Calculated properties

PET-OMat-S (machine-learned potential) run on PtNiGeSi in P2₁, biaxially strained by +3% in the (100) plane finished: volume = 15 Å³ per atom